When an O atom (bonded to 1 In, 1 Ga and 1 Zn at 1.91 to 2.04 Å) in amorphous InGaZnO₄ with a low mass density of 5.53 g cm⁻³ (non-defective cell, melt-quench realization 6) is calculated with r²SCAN with semicore states (remark: such values missed their lab check; a learned potential made the glass; the sign means little, as η is near 1), the ¹⁷O C_Q is 4.46 MHz.
When an O atom (bonded to 3 In and 1 Zn at 2.00 to 2.29 Å) in amorphous multicomponent oxide with In, Ga and Zn cations in a mole ratio of 3:1:1 (non-defective cell, melt-quench realization 2) is calculated with r²SCAN (remark: such values missed their lab check; a learned potential made the glass), the ¹⁷O C_Q is -2.09 MHz and the EFG asymmetry parameter η is 0.85.
We ran r²SCAN on an O atom (bonded to 4 In; 3.65 Å from the defect) at an O vacancy (charge +2; the missing O was bonded to 3 In; nearest metals In at 2.0 Å, In at 2.3 Å, In at 2.7 Å, In at 3.2 Å and In at 3.3 Å) in amorphous In-Zn oxide (In:Zn = 5:1) (remark: such values missed their lab check; a learned potential made the glass) and found that its ¹⁷O C_Q is 2.27 MHz and its EFG asymmetry parameter η is 0.78.
When an O atom (neighbours Ga at 1.80 Å (which has 4 O), Zn at 1.97 Å (4 O), In at 2.30 Å (6 O); 2.45 Å from the defect) at interstitial H (charge -1; as H on metal; nearest metals In at 1.8 Å, Ga at 2.4 Å, Zn at 2.6 Å, Zn at 2.7 Å and Ga at 3.3 Å) in amorphous multicomponent oxide with In, Ga and Zn cations in a mole ratio of 1:1:4 is calculated with r²SCAN (remark: such values missed their lab check; a learned potential made the glass; usually not the lowest form at this charge), the ¹⁷O C_Q is -3.96 MHz and the EFG asymmetry parameter η is 0.87.
When an O atom (neighbours Ga at 1.83 Å (which has 4 O), In at 2.14 Å (4 O), In at 2.17 Å (6 O); 2.18 Å from the defect) at an O vacancy (charge +2; the missing O was bonded to 1 In and 2 Ga; nearest metals Ga at 2.3 Å, Ga at 2.3 Å, Ga at 2.6 Å, Ga at 2.8 Å and In at 3.1 Å) in In-Ga-O in the amorphous phase (In:Ga at. ratio 1:1) is calculated with HSE06 on r²SCAN geometries (remark: such values missed their lab check; a learned potential made the glass), the ¹⁷O C_Q is 4.30 MHz and the EFG asymmetry parameter η is 0.52.
When an O atom (bonded to 4 In; 2.95 Å from the defect) at interstitial H (charge -1; as H on metal; nearest metals In at 2.0 Å, In at 2.0 Å, In at 2.6 Å, In at 2.8 Å and In at 3.4 Å) in amorphous In2O3 is calculated with r²SCAN (remark: such values missed their lab check; a learned potential made the glass; usually not the lowest form at this charge), the ¹⁷O C_Q is -3.45 MHz and the EFG asymmetry parameter η is 0.62.
When an O atom (bonded to 1 In and 2 Ga; 2.42 Å from the defect) at interstitial H (charge +1; as a hydroxyl; nearest metals In at 2.5 Å, In at 2.7 Å, Ga at 3.0 Å, In at 3.2 Å and In at 3.3 Å) in amorphous multicomponent oxide with In, Ga and Zn cations in a mole ratio of 1:4:1 is calculated with HSE06 on r²SCAN geometries (remark: such values missed their lab check; a learned potential made the glass), the ¹⁷O C_Q is 4.56 MHz.
When an O atom (bonded to 2 In and 2 Zn at 1.91 to 2.29 Å) in amorphous multicomponent oxide with In, Ga and Zn cations in a mole ratio of 3:1:2 (non-defective cell, melt-quench realization 4) is calculated with HSE06 on r²SCAN geometries (remark: such values missed their lab check; a learned potential made the glass; the sign means little, as η is near 1), the ¹⁷O C_Q is 1.94 MHz.